| Formula | Symmetry | Case | Functional | Computed smallest direct gap [eV] |
|---|---|---|---|---|
| MgSc2GeO6 | P-3m1 | -1.6% biaxial strain in the (0001) plane | M05-2X | 4.441 |